First-principles data

alpha-Al2O3, vacancy on the Al sublattice, charge -1, spin 1, about C1 symmetry, nucleus: Al with 6 O at 1.76 to 2.08 Å, 1.94 Å from the atom with the most spin, mean of 2 alike
functional: HSE06 hybrid DFT
remark: the isotropic part lacks core polarization
principal ²⁷Al hyperfine value (smallest in size): -6.38 MHz
principal ²⁷Al hyperfine value (middle in size): -8.25 MHz
principal ²⁷Al hyperfine value (largest in size): -8.46 MHz

wurtzite AlN (P63mc, no. 186), N self-interstitial, charge +1, spin 1, about Cs symmetry, nucleus: Al with 4 N at 1.85 to 1.92 Å, 1.92 Å from the atom with the most spin
functional: HSE06 hybrid DFT
remark: the isotropic part lacks core polarization
principal ²⁷Al hyperfine value (smallest in size): 15.1 MHz
principal ²⁷Al hyperfine value (middle in size): 15.4 MHz
principal ²⁷Al hyperfine value (largest in size): 28.2 MHz